Crystal	Symmetry	Case	Theory	Remark	Result
NbMoAl10	R-3	-	DFT (PBE)	-	density of states N(E) averaged over approximately E_F ± 0.4 eV 0.232 states/eV per atom
ZrMoSe2Te2	P3m1	-	rev-vdW-DF2	-	density of states N(E) averaged over approximately E_F ± 0.4 eV 0.452 states/eV per atom
SrPd2As2	I4/mmm	Ag substituting for Pd, 10% Ag	WC	-	density of states N(E) averaged over approximately E_F ± 0.4 eV 0.395 states/eV per atom
TiHfCN	R3m	neutral interstitial O atom (O_i), cell size N_atoms = 28	DFT (PBEsol)	-	density of states N(E) averaged over approximately E_F ± 0.4 eV 0.238 states/eV per atom
SnGe5Si2	R3m	neutral Ge monovacancy (V_Ge) (site 2 of 5), cell size N_atoms = 32	GFN1-xTB (tight binding)	-	density of states N(E) averaged over approximately E_F ± 0.4 eV 0.290 states/eV per atom
WSiC2	P3m1	Al incorporated on the Si sublattice (Al_Si) (site 2 of 2), on 1 of 8 sublattice sites	DFT (PBE)	-	density of states N(E) averaged over approximately E_F ± 0.4 eV 0.356 states/eV per atom
TiNbO4	Cm	-	revPBE+U	doubtful	density of states N(E) averaged over approximately E_F ± 0.4 eV 0.359 states/eV per atom
LuCu5	F-43m	Fe substituting for Cu (16-fold site), 1 in 20	DFT (PBEsol)	-	density of states N(E) averaged over approximately E_F ± 0.4 eV 0.669 states/eV per atom; spin polarization near the Fermi level -26.11 %; net spin magnetic moment per cell 2.877 μ_B; maximum site-projected spin moment 2.767 μ_B